PtPd2Te6 in P-3m1, trigonal, neutral O at an interstitial site (O_{i}), relative to the pure elements, supercell of 36 atoms | r2SCAN | formation energy -0.2 eV
Fe6BSi2 in P31m, neutral Fe vacancy (13-fold site), 27-atom cell, from the pure elements | MACE-MPA-0 (machine-learned potential) | formation energy 1.1 eV
LaPdGa in P-6m2, neutral Pd interstitial, 36-atom cell, from the pure elements | PBEsol (remark: doubtful) | formation energy -0.1 eV
CsAgCl2 in P4/nmm, tetragonal, neutral Ag vacancy (V_{Ag}), relative to the pure elements, supercell of 32 atoms | WC | formation energy 0.7 eV
MgCdZn2O4 in Cmmm, orthorhombic, neutral Cd vacancy (V_{Cd}), relative to the pure elements, supercell of 32 atoms | PBEsol | formation energy 3.8 eV
ordered Ga0.4Al0.6N in R3m, rhombohedral, neutral N vacancy (V_{N}) (site 3 of 5), relative to the pure elements, supercell of 40 atoms | MACE-MPA-0 (machine-learned potential) | formation energy 3.6 eV
La3Au8In3 in C2/m, monoclinic, neutral Au vacancy (V_{Au}) (6-fold site), relative to the pure elements, supercell of 28 atoms | WC (remark: doubtful: it includes the strain energy of another functional's geometry) | formation energy 1.0 eV
Ti3Co in Cmcm, orthorhombic, neutral Ti vacancy (V_{Ti}) (14-fold site), Co-rich case, periodic cell with 24 atoms | GAM (remark: doubtful: it includes the strain energy of another functional's geometry) | formation energy 3.5 eV
AuSn2Sb in R3m, rhombohedral, neutral Sn vacancy (V_{Sn}) (site 1 of 2), relative to the pure elements, supercell of 28 atoms | r2SCAN (remark: doubtful) | formation energy 0.4 eV
La8Sb5Te in I-4, tetragonal, neutral La vacancy (V_{La}) (site 1 of 2), relative to the pure elements, supercell of 28 atoms | PET-OMAD-S (machine-learned potential) | formation energy 1.7 eV
Pb2AlTaO6 in R-3, neutral O vacancy, 40-atom cell, from the pure elements | PBEsol | formation energy 5.3 eV
TiPdNi4 in F-43m, cubic, neutral antisite Ti on the Pd sublattice (Ti_{Pd}), relative to the pure elements, supercell of 24 atoms | MACE-MPA-0 (machine-learned potential) | formation energy -0.7 eV
LiTaIrAl in F-43m, neutral Ta vacancy, 32-atom cell, from the pure elements | LDA (remark: doubtful: it includes the strain energy of another functional's geometry) | formation energy 3.0 eV
TiMoCN in P6_3mc, hexagonal, neutral N vacancy (V_{N}), relative to the pure elements, supercell of 32 atoms | r2SCAN | formation energy 2.3 eV
Sr8ZnBi5 in I-4, tetragonal, neutral Bi vacancy (V_{Bi}) (site 1 of 2), relative to the pure elements, supercell of 28 atoms | HSE06 (remark: doubtful: it includes the strain energy of another functional's geometry) | formation energy 2.6 eV
InGaPSb in I212121, neutral Ga-on-Sb antisite, 32-atom cell, from the pure elements | HSE06 (remark: doubtful: it includes the strain energy of another functional's geometry) | formation energy 1.9 eV
In4Al4As3Sb5 in Cm, monoclinic, neutral antisite As on the Al sublattice (As_{Al}) (next to 1 As and 3 Sb), relative to the pure elements, supercell of 32 atoms | PBEsol | formation energy 1.5 eV
NbMoCN in P-6m2, hexagonal, neutral Mo vacancy (V_{Mo}), relative to the pure elements, supercell of 32 atoms | PBEsol | formation energy 4.5 eV
CaVB4 in P6/mmm, neutral B vacancy, 24-atom cell, from the pure elements | revTPSS (remark: doubtful: it includes the strain energy of another functional's geometry) | formation energy 3.0 eV
CoAl3 in P4_2/mnm, tetragonal, neutral antisite Al on the Co sublattice (Al_{Co}), Al-rich case, periodic cell with 32 atoms | rMS-RPBEl (remark: doubtful: it includes the strain energy of another functional's geometry) | formation energy 2.0 eV
Mg4Zn3 in R-3, neutral Mg vacancy (next to 2 Mg and 6 Zn), 28-atom cell, Zn-rich | PET-OMAD-S (machine-learned potential) | formation energy 0.2 eV
SnSTe in R3m, rhombohedral, neutral antisite Sn on the Te sublattice (Sn_{Te}) (3-fold site), relative to the pure elements, supercell of 24 atoms | PBEsol | formation energy -0.1 eV
Nb6PtGe in Pm-3, cubic, neutral antisite Nb on the Ge sublattice (Nb_{Ge}), relative to the pure elements, supercell of 32 atoms | HSE06 (remark: doubtful: it includes the strain energy of another functional's geometry) | formation energy 0.3 eV
ZrWMo2S8 in P3m1, trigonal, neutral S vacancy (V_{S}) (site 4 of 8), relative to the pure elements, supercell of 36 atoms | PET-OMAD-S (machine-learned potential) (remark: doubtful: it includes the strain energy of another functional's geometry) | formation energy 3.2 eV
Ag2MnGeTe4 in I-42m, tetragonal, neutral interstitial Mn (Mn_{i}), relative to the pure elements, supercell of 32 atoms | PET-OMat-S (machine-learned potential) | formation energy 1.0 eV
HfRh4Zn2Ga in P4/mmm, tetragonal, neutral antisite Hf on the Rh sublattice (Hf_{Rh}), relative to the pure elements, supercell of 32 atoms | r2SCAN | formation energy 2.3 eV
Cs3ClBr2 in P-3m1, trigonal, neutral Cs vacancy (V_{Cs}) (next to 3 Br and 3 Cl), relative to the pure elements, supercell of 24 atoms | MACE-MPA-0+D3(BJ) (machine-learned potential) | formation energy 3.4 eV
MnAgIn2Se4 in I-42m, tetragonal, neutral antisite Ag on the In sublattice (Ag_{In}), relative to the pure elements, supercell of 32 atoms | r2SCAN+rVV10 | formation energy -0.5 eV
c-hafnium(IV) nitride, neutral H at an interstitial site (H_{i}), N-rich case, periodic cell with 28 atoms | optB88-vdW (remark: doubtful: it includes the strain energy of another functional's geometry) | formation energy 2.4 eV
Ca6RuO8 in I4/mmm, tetragonal, neutral O vacancy (V_{O}) (5-fold site), relative to the pure elements, supercell of 30 atoms | r2SCAN (remark: doubtful: the reference from which the result counts may be unsound) | formation energy 4.7 eV
Ti4C2AsP in P-6m2, hexagonal, neutral Ti vacancy (V_{Ti}) (site 2 of 2), relative to the pure elements, supercell of 32 atoms | HSE06 (remark: doubtful: it includes the strain energy of another functional's geometry) | formation energy 5.0 eV
chalcopyrite CuTlS2, neutral S vacancy (V_{S}), relative to the pure elements, supercell of 32 atoms | vdW-DF2 | formation energy 0.3 eV